Compound; Symmetry; System; Theory; Remark; Result
amorphous Al₂O₃ with a surface OH density of 7.2 nm⁻²; -; "C atom (in C12H31N4W; bonded to 3 H and N; 0.9 Å above the adsorbate-free surface's top heavy atom) of reacted W(NtBu)2(NMe2)2 (turned into C12H31N4W (with H from the slab, on O)), surface coverage 0.45 nm⁻²"; PBEsol ΔSCF on r²SCAN+rVV10 geometries; "not checked against measurements; one small patch, and a learned potential made the glass; the surface is metastable, as it has a lower form; other products may be lower"; core-level C 1s binding-energy shift (relative to C bonded to 3 H and N in gaseous W(NtBu)2(NMe2)2) 0.58 eV
Ti-capped fcc Cu(111) (thin cap, melt-quenched); -; layer atom density 26 per nm², sample mean (N = 2), simulation cell area 89 Å²; r2SCAN meta-GGA; a learned potential made the layer; mean Cu–Ti bond distance across the interface between added atoms and substrate 2.88 Å
amorphous InGaZnO4 of low density (4.75 g/cm³); -; "H atom (neighbours Ga at 1.56 Å (which has 3 O); nearest O at 2.65 and 2.67 Å) at an O vacancy holding two H (charge 0; as two H on metals; the missing O was bonded to 1 Ga and 2 Zn; nearest metals Ga at 1.8 Å, Zn at 2.0 Å, Zn at 2.8 Å, In at 2.9 Å and Ga at 3.7 Å)"; HSE06 on r²SCAN geometries; "such values missed their lab check, which had only other elements; a learned potential made the glass"; "quadrupolar coupling C_Q(²H) 0.074 MHz; η (EFG) 0.02"
process e⁻ + Fe(CO)(NO) → Fe(NO)⁻ + CO (DEA, gas phase); -; -; PBE0-D3(BJ)//ωB97X-D3(BJ); not checked against measurements; thermodynamic threshold energy at 0 K 0.29 eV
gaseous Si(NMe2)2; -; name: bis(dimethylamido)silicon; ωB97M-V without VV10//ωB97X-D3(BJ); not checked against measurements; mean static electronic polarizability volume α′ 15.3 Å³
a-Si:H with 10 at.% H (H₁₂Si₁₀₈ model); -; reaction Si-Si + NH3 → Si-NH2 + H-Si of one molecule with one Si-Si bond, at one representative 2.36 Å bond, attacked Si coordinated to 4 Si, leaving Si coordinated to 4 Si at 88°, 102° and 111° to that bond; rev-vdW-DF2 on r²SCAN+rVV10 geometries; "barely checked against measurements; a learned potential made the glass; other bonds change too; some cells of the glass have a lower form; probably about 0.2 eV too low, to judge by coupled cluster on molecules; a higher saddle may lie on the way"; transition state energy ETS (referenced to the free gas and pristine glass) 3.13 eV
C on Si's site near the interface of nitrided SiO2 on 4H-SiC(11-20); -; 2.3 Å into the 4H-SiC from interface 2, at a site bonded to 3 C + 1 N; TASK; "one site in one model; the same calculation in HSE06 missed its lab check"; (0/-1) charge transition level above the VBM of 4H-SiC 2.90 eV
orthorhombic HfAl; Cmcm; substitutional Hf on the Al sublattice paired with a single Al vacancy; r2SCAN meta-GGA; "not checked against measurements; uses lower magnetic states in which it wasn't relaxed"; "ΔVm (c axis) 2.7 Å³; effective attempt frequency from the Vineyard formula, c direction 2.1 THz; unstable-mode frequency (magnitude) at the saddle point for diffusion along [001] 1.0 THz"
bare Ru(0001) versus amorphous Al2O3 with 7.2 OH per nm²; -; initial uptake of isopropoxodimethylaluminium with no inhibitor, precursor at 10 Pa; transition-state theory on r²SCAN+rVV10 (no better than guessing on published processes); "this method missed its lab check on sticking probabilities; first steps on ideal surfaces, not a film's selectivity; one patch of a glass that a learned potential made; the slab has a lower form; this approach missed its lab check on selectivity; uptake on Al2O3 may be too high; uptake on Ru(0001) may be too high"; "log10[uptake rate on Ru(0001) / uptake rate on Al₂O₃] at 150 °C 0.0; log10[uptake rate on Ru(0001) / uptake rate on Al₂O₃] at 250 °C 0.0; log10[uptake rate on Ru(0001) / uptake rate on Al₂O₃] at 350 °C 0.0"
cubic Ir; Fm3̄m; unsupported (111) film with a thickness of 1.11 nm, made, thickness: 5 atomic layers, top-side adsorbate: ordered Cl at 7.8 atoms/nm², temperature: 300 K, transport direction: [12̄1]; r2SCAN meta-GGA; "not checked against measurements; the adsorbed atoms are so close that they probably repel and overlap"; "conductance per unit width in the ballistic limit (Fermi energy shifted by -0.2 eV) 21.5 G₀/nm; conductance per unit width in the ballistic limit (Fermi energy shifted by -0.1 eV) 21.6 G₀/nm; conductance per unit width in the ballistic limit (Fermi energy shifted by +0.1 eV) 20.6 G₀/nm; conductance per unit width in the ballistic limit (Fermi energy shifted by +0.2 eV) 20.9 G₀/nm"
CH₃CH₂CH₂CH₃* dissociation to CH₃CH₂CH₂CH₂* and H* on Mo/Si-terminated t-MoSi₂(110); -; -; rev-vdW-DF2; not checked against measurements; reaction energy for separately adsorbed reactants and products 0.29 eV
wurtzite BeO; P63mc; P on O's site; DD-RSH-CAM; -; "r_min(P–O), charge state q = +5 1.60 Å; P dopant offset from the lattice site at q = +5 1.38 Å; r_min(P–O), charge state q = +3 1.66 Å; P dopant offset from the lattice site at q = +3 0.97 Å; r_min(P–O), charge state q = +2 1.71 Å; P dopant offset from the lattice site at q = +2 0.43 Å"